Computed values

| Crystal | Space group | Case | Method | Result |
|---|---|---|---|---|
| La2 Mg2 Y1 | R-3m | spin-orbit: if heavy | DFT (r2SCAN) | r2SCAN logarithmically averaged phonon energy ħω_log, with the spin-orbit coupling correction if any 9.5 meV; clean-limit London penetration depth (r2SCAN, with any spin-orbit correction) 81 nm; ξ_0 (clean limit, r2SCAN + any SOC correction) 391 nm; electron–phonon coupling constant times mean square phonon energy (r2SCAN, including any spin–orbit correction) 78 meV² |
| Nb5Se4 | I4/m | - | DFT (r2SCAN) | second-largest principal plasma energy ħω_p as a fraction of the largest 0.76; total solar absorptance of a smooth, flat surface 44 %; visible light transmittance of a film 10 nm thick 26 %; plasmonic figure of merit −ε′/ε″ at 633 nm 0.00; optical reflectivity at a wavelength of 633 nm 53 %; polarization-dependent reflectance difference (633 nm) 7 points |
| Os3 Pt1 Sb12 Yb1 | R-3 | - | DFT (r2SCAN) | E_f -0.29 eV/atom |
| Ge3 Nb12 Sn1 | Fm-3 | spin-orbit: if heavy | Eliashberg theory (on r2SCAN's linear response, with PBEsol's spin-orbit correction) | superconducting transition temperature from isotropic Eliashberg theory 22.8 K; r2SCAN superconducting critical temperature from the anisotropic Eliashberg equations with any spin–orbit coupling (SOC) correction applied 25.1 K; dimensionless e-ph coupling constant 1.69; r2SCAN logarithmically averaged phonon energy ħω_log, with the spin-orbit coupling correction if any 15.4 meV; r2SCAN electronic specific heat coefficient γ, including any spin-orbit correction 127.54 mJ/(mol K²); clean-limit London penetration depth (r2SCAN, with any spin-orbit correction) 102 nm |
| beta-molybdenum diboride | R-3m | - | DFT (r2SCAN) | spectral width of the hyperbolic region 0.00 eV; CIE 1976 a,b chroma 4; CIE L* 74; a* (CIE 1976 L*a*b*) 0.00; yellowness (b*) 4; lowest plasma energy ħω_p over all polarisations 5.58 eV |
| Ba1 O9 Pb2 Si3 (11-1) | C2/c | - | DFT (r2SCAN) | surface formation energy 0.45 J/m² |
| Pd4Cu3H3 | I4mm | - | r2SCAN+rVV10 | modulus of elasticity in shear 57 GPa; Young modulus 155 GPa |
| O1 Si1 Zr1 | P4/nmm | - | DFT (PBEsol) | E_f -1.89 eV/atom |
| Os2TaAl | Fm-3m | - | r2SCAN, with independent particles | film k at 193 nm 2.75; refractive index n of the film at 193 nm 1.85; layer thickness d (OD = 3, λ = 193 nm) 38 nm |
| Ge1 Nb1 Rh1 (110) | F-43m | - | r2SCAN+rVV10 | work function φ 4.30 eV |
| N4 Zr5 | I4/m | spin-orbit: if heavy | r2SCAN with the coupling to phonons | r2SCAN electronic specific heat coefficient γ, including any spin-orbit correction 20.02 mJ/(mol K²) |
| La2 O8 Si2 Sr1 | R-3m | - | hybrid DFT (HSE06) | computed minimum direct band gap 5.54 eV |
| Mg1 N3 Zr2 | C2/m | - | DFT (r2SCAN) | E_f -1.71 eV/atom |
| La2 Mg1 O6 Si1 | R-3 | - | DFT (r2SCAN) | net magnetic moment μ 0.00 Bohr magnetons per atom |
| Ga2 Mo1 O6 | P4_2/mnm | - | a learned potential, harmonic, on a structure that the potential relaxed and DFT didn't | frequency of the softest zone-centre optic mode with a machine-learning interatomic potential (negative when imaginary) -59 cm^-1; maximum phonon frequency at Γ from a machine-learned interatomic potential (no NAC) 859 cm^-1; lowest cell-doubling zone-boundary phonon frequency (MLIP, imaginary modes shown as negative) -70 cm^-1; most negative phonon frequency (MLIP, 0 if no imaginary modes) -70 cm^-1; maximum phonon frequency (machine-learning potential) 859 cm^-1 |
| Ir1 Lu6 O12 | R-3 | - | DFT (r2SCAN) | max. atomic moment 1.20 μ_B; saturation magnetization 0.00 T; energy gain of the FM state over the most stable alternative spin configuration -4 meV per magnetic atom |
| Ba2 Nb7 O32 Ta8 | R3 | - | DFT (r2SCAN) | net magnetic moment μ 0.02 Bohr magnetons per atom |
| Hf1 O6 Ti2 (103) | I4_1/amd | - | r2SCAN+rVV10 | surface formation energy 0.89 J/m² |
| O9 Rh4 Sc2 | P-3c1 | - | DFT (r2SCAN) | net magnetic moment μ 0.00 Bohr magnetons per atom |
| In1 Te2 Y1 | R-3m | - | DFT (r2SCAN) | theoretical density 5.59 g/cm³; decomposition energy (negative if stable) 22 meV atom⁻¹; cohesion energy 3.92 eV/atom |
| Al2 K1 Na1 Sb8 | Pmn2_1 | - | hybrid DFT (HSE06) | computed VBM–CBM gap 0.69 eV |
| Li3BC2 | C2/m | - | DFT (r2SCAN) | optical transmission window width above the lowest-energy plasmon 0.21 eV; spectral width of the hyperbolic region 2.43 eV; CIE 1976 a,b chroma 0.0; CIE L* 83; a* (CIE 1976 L*a*b*) 0.00; yellowness (b*) 0.0 |
| Ge1 Sn3 | P-4m2 | - | r2SCAN, with independent particles | film k at 193 nm 2.07; refractive index n of the film at 193 nm 0.64; layer thickness d (OD = 3, λ = 193 nm) 56 nm |
| Mg1 S5 Zn4 | Imm2 | - | r2SCAN+rVV10 | lattice thermal conductivity along the a axis at room temperature from the Boltzmann transport equation with r2SCAN 20.84 W/m-K; κ_L along b at room temperature (r2SCAN, phonon BTE) 14.29 W/m-K; phonon thermal conductivity along the c axis at room temperature from r2SCAN Boltzmann transport calculations 18.09 W/m-K; phonon MFP at 50% of cumulative κ_L at room temperature from the Boltzmann transport equation with r2SCAN 271.5 nm; isotropic average of the lattice thermal conductivity tensor at room temperature without isotopic disorder (phonon Boltzmann equation, r2SCAN meta-GGA) 18.47 W/m-K; relative weight of four-phonon processes in the scattering of heat-conducting phonons at room temperature (r2SCAN Boltzmann transport) 12.4 % |